With PBE0-D3(BJ), we obtain for the gas-phase reaction V(NMe2)4 + H2O → V(NMe2)3(OH) + HNMe2 a modulus of the imaginary harmonic frequency of the transition structure of 647 1/cm, a breaking O-H bond length in the transition state of 1.147 Å, a breaking V-N bond length in the transition state of 2.070 Å, a dTS(N-H), forming bond of 1.346 Å and a dTS(V-O), forming bond of 2.253 Å.
With PBE0-D3(BJ), we obtain for the gas-phase reaction Si(NHMe)(OMe)3 → SiH(OMe)3 + HN=CH2 a modulus of the imaginary harmonic frequency of the transition structure of 546 1/cm, a breaking C-H bond length in the transition state of 1.613 Å, a breaking Si-N bond length in the transition state of 2.081 Å and a dTS(Si-H), forming bond of 1.606 Å.
Calculations on the gas-phase reaction SnMe3(OiPr) → SnMe3(OH) + propene with PBE0-D3(BJ) yield a modulus of the imaginary harmonic frequency of the transition structure of 1600 1/cm, a breaking C-H bond length in the transition state of 1.527 Å, a breaking O-C bond length in the transition state of 1.728 Å and a dTS(O-H), forming bond of 1.149 Å.
With PBE0-D3(BJ), we obtain for the gas-phase reaction SbH2(NiPr2) → SbH3 + iPrN=CMe2 a modulus of the imaginary harmonic frequency of the transition structure of 922 1/cm, a breaking C-H bond length in the transition state of 1.959 Å, a breaking Sb-N bond length in the transition state of 2.244 Å and a dTS(Sb-H), forming bond of 2.037 Å.
Calculations on the gas-phase reaction Sn(OEt)4 + HF → SnF(OEt)3 + EtOH with PBE0-D3(BJ) yield a modulus of the imaginary harmonic frequency of the transition structure of 364 1/cm, a breaking F-H bond length in the transition state of 1.112 Å, a breaking Sn-O bond length in the transition state of 2.056 Å, a dTS(O-H), forming bond of 1.235 Å and a dTS(Sn-F), forming bond of 2.304 Å.
Calculations on the gas-phase reaction ScEt3 → ScHEt2 + C2H4 with PBE0-D3(BJ) yield a modulus of the imaginary harmonic frequency of the transition structure of 97 1/cm, a breaking C-H bond length in the transition state of 2.183 Å, a breaking Sc-C bond length in the transition state of 2.493 Å and a dTS(Sc-H), forming bond of 1.889 Å.
Calculations on the gas-phase reaction TeF2 + H2O → TeF(OH) + HF with PBE0-D3(BJ) yield a modulus of the imaginary harmonic frequency of the transition structure of 453 1/cm, a breaking O-H bond length in the transition state of 1.108 Å, a breaking Te-F bond length in the transition state of 2.227 Å, a dTS(F-H), forming bond of 1.271 Å and a dTS(Te-O), forming bond of 2.099 Å.
Calculations on the gas-phase reaction Sb(vinyl)3 → SbH(vinyl)2 + C2H2 with PBE0-D3(BJ) yield a modulus of the imaginary harmonic frequency of the transition structure of 754 1/cm, a breaking C-H bond length in the transition state of 1.330 Å, a breaking Sb-C bond length in the transition state of 2.949 Å and a dTS(Sb-H), forming bond of 1.969 Å.
With PBE0-D3(BJ), we obtain for the gas-phase reaction GaMe2(NEtMe) → GaHMe2 + MeN=CHMe a modulus of the imaginary harmonic frequency of the transition structure of 597 1/cm, a breaking C-H bond length in the transition state of 1.700 Å, a breaking Ga-N bond length in the transition state of 2.085 Å and a dTS(Ga-H), forming bond of 1.701 Å.
Calculations on the gas-phase reaction Al(N(CH3)2)2(MeCp) → Al(cyclo[C(CH2)CHCHCHCH])(N(CH3)2) + HN(CH3)2 with PBE0-D3(BJ) yield a magnitude of the imaginary vibrational wavenumber at the saddle point of 290 1/cm, a C-H bond length in the transition state (breaking bond) of 1.685 Å, an Al-N bond length in the transition state (breaking bond) of 1.965 Å and a dTS(N-H), forming bond of 1.137 Å.
Calculations on the gas-phase reaction Ti(C5Me5)(OMe)3 → Ti(C5Me5)H(OMe)2 + HCHO with PBE0-D3(BJ) yield a modulus of the imaginary harmonic frequency of the transition structure of 248 1/cm, a breaking C-H bond length in the transition state of 1.491 Å, a breaking Ti-O bond length in the transition state of 3.038 Å and a dTS(Ti-H), forming bond of 1.770 Å.
With PBE0-D3(BJ), we obtain for the gas-phase reaction SbH2(OEt) → SbH + EtOH a modulus of the imaginary harmonic frequency of the transition structure of 1500 1/cm, a breaking Sb-H bond length in the transition state of 1.816 Å, a breaking Sb-O bond length in the transition state of 2.166 Å and a dTS(O-H), forming bond of 1.356 Å.
With PBE0-D3(BJ), we obtain for the gas-phase reaction ReF6 + H2O → ReF5(OH) + HF (remark: spin-orbit coupling is treated only roughly) a modulus of the imaginary harmonic frequency of the transition structure of 486 1/cm, a breaking O-H bond length in the transition state of 1.294 Å, a breaking Re-F bond length in the transition state of 2.187 Å, a dTS(F-H), forming bond of 1.054 Å and a dTS(Re-O), forming bond of 2.000 Å.
Calculations on the gas-phase reaction MoEt4 → MoHEt3 + C2H4 with PBE0-D3(BJ) yield a modulus of the imaginary harmonic frequency of the transition structure of 576 1/cm, a breaking C-H bond length in the transition state of 1.868 Å, a breaking Mo-C bond length in the transition state of 2.352 Å and a dTS(Mo-H), forming bond of 1.679 Å.
With PBE0-D3(BJ), we obtain for the gas-phase reaction SiMe2Cl2 + H2O → SiMeCl2(OH) + CH4 a modulus of the imaginary harmonic frequency of the transition structure of 1174 1/cm, a breaking O-H bond length in the transition state of 1.280 Å, a breaking Si-C bond length in the transition state of 2.173 Å, a dTS(C-H), forming bond of 1.311 Å and a dTS(Si-O), forming bond of 1.847 Å.
Calculations on the gas-phase reaction GeH3(iPr) → GeH4 + propene with ωB97M-V yield a modulus of the imaginary harmonic frequency of the transition structure of 1239 1/cm, a breaking C-H bond length in the transition state of 1.362 Å, a breaking Ge-C bond length in the transition state of 2.284 Å and a dTS(Ge-H), forming bond of 1.721 Å.